Computed values

ωB97M-V//ωB97X-D3(BJ) gives gaseous Fe(CO)3(CNMe) (name: tricarbonyl(methyl isocyanide)iron) (remark: a ground state's spin is unsure) an electronic energy of the singlet state with respect to the triplet state of 0.44 eV. binary-encounter-Bethe (BEB) theory on Hartree-Fock orbitals with an ωB97M-V threshold gives gaseous SbOBr (name: bromooxoantimony) (remark: not checked against measurements) a total ionisation cross section σ_ion for 12 eV electrons of 0.370 Å², a total ionisation cross section σ_ion for 15 eV electrons of 1.71 Å², a total ionisation cross section σ_ion for 20 eV electrons of 3.94 Å², a total ionisation cross section σ_ion for 30 eV electrons of 6.79 Å², a total ionisation cross section σ_ion for 50 eV electrons of 8.91 Å² and a total ionisation cross section σ_ion for 70 eV electrons of 9.24 Å². r²SCAN predicts that an O atom (neighbours Ga at 1.90 Å (which has 4 O), Zn at 1.96 Å (3 O), Zn at 1.99 Å (3 O), Zn at 2.00 Å (4 O); 2.55 Å from the defect) at an O vacancy (charge +1; the missing O was bonded to 1 Ga and 3 Zn; nearest metals Zn at 1.9 Å, Zn at 1.9 Å, Ga at 2.0 Å, Zn at 2.1 Å and Zn at 3.7 Å) in amorphous Ga-Zn-O with Ga:Zn = 1:1 (remark: not checked against measurements; a learned potential made the glass; this form is never the stable one in HSE06) has a contact hyperfine parameter for O-17 of -62.1 MHz, a principal ¹⁷O hyperfine coupling constant of smallest magnitude of -51.5 MHz, a ¹⁷O hyperfine principal value (intermediate in magnitude) of -51.9 MHz and a largest-magnitude principal value of the ¹⁷O hyperfine tensor of -82.7 MHz. r2SCAN+rVV10 gives HF adsorbed on β-Si3N4(0001) carrying 6.0 Cl atoms and 6.0 NH groups per square nanometre (coverage 0.67 per nm², reacted: split into F (on Si) and HCl (with Cl from the surface, unbound), 1 F-H bond opened) (remark: not checked against measurements; other products may be lower) a reactive adsorption energy relative to the gas-phase molecule (negative = exothermic) of -0.85 eV.